Calculated properties

We ran r2SCAN with spin–orbit coupling on Pb4SeS3 in Cmmm and found that its r2SCAN gap with the coupling is 0.00 eV.